## YbH2 (Pnma), (100) surface, 11.3 Å film
HSE06 results
remark: 4f levels left out
calculated smallest direct gap: 4.459 eV